Calculated properties

Ag5Zn3 [P2/m]
functional: DFT (PBEsol)
lowest optical phonon at the zone centre (negative if imaginary): 51.99 cm⁻¹

Ga13C2 [R-3m]
functional: PET-OMat-S (machine-learned potential)
lowest optical phonon at the zone centre (negative if imaginary): 54.65 cm⁻¹

ordered AlSe0.5S0.5 [P-6m2]
functional: r2SCAN+D3(BJ)
lowest optical phonon at the zone centre (negative if imaginary): 23.81 cm⁻¹

TiNiSi3 [Cmmm]
functional: MACE-MPA-0 (machine-learned potential)
lowest optical phonon at the zone centre (negative if imaginary): 58.24 cm⁻¹

Ga5AlN3As3 [P3m1]
functional: SevenNet-0 (machine-learned potential)
lowest optical phonon at the zone centre (negative if imaginary): 32.34 cm⁻¹

PbZn3Se2Te2 [Pmm2]
functional: PET-OMat-S+D3(BJ) (machine-learned potential)
lowest optical phonon at the zone centre (negative if imaginary): 14.63 cm⁻¹

Na3Ba3Sb2Bi [P-62m]
functional: DFT (r2SCAN)
lowest optical phonon at the zone centre (negative if imaginary): 59.41 cm⁻¹

Ge3Si4C3 [R3m]
functional: PET-MAD-S 1.6 (machine-learned potential)
lowest optical phonon at the zone centre (negative if imaginary): 40.28 cm⁻¹